At the HISS level, PbHg3S2Te2 (space group R3m) shows a V/N of 32.0 Å3/atom.

At the hybrid DFT (HSE06) level, GaAsSiO (space group P4/nmm) shows a V/N of 17.0 Å3/atom.

At the PET-OMat-S (machine-learned potential) level, C11b AlCr2 (space group I4/mmm) (uniaxial strain ε = -1% along [100]) shows a lowest optical-branch frequency at the BZ center (negative for an imaginary mode) of 196.0 cm⁻¹.

According to DFT (PBEsol), NiYB2 (space group Amm2) (at p = 4 GPa) has a lowest optical-branch frequency at the BZ center (negative for an imaginary mode) of 151.9 cm⁻¹.

At the DFT (r2SCAN) level, Mg3Lu (space group Fm-3m) shows a formation energy of -0.03 eV per atom.

According to DFT (PBEsol), Sn2O3 (space group P21/c) (lattice parameters set to Pb2O3 values) has a calculated minimum direct band gap of 1.416 eV.

At the evGW@r²SCAN level, Ga5InSb6 (space group R3) ((0001) in-plane biaxial strain of -2%) shows a calculated minimum direct band gap of 0.811 eV.

According to vdW-DF3-opt2, Zn2BeO3 (space group Imm2) has a V/N of 10.0 Å3/atom.